DFT results

r2SCAN+U predicts that NaNi2O4 in Imma has a largest site-resolved magnetic moment of 1.05 μB, a saturation magnetisation μ_0M_s of 0.16 T and a ferromagnetic stabilization energy relative to the lowest competing magnetic order of 5 meV per magnetic atom.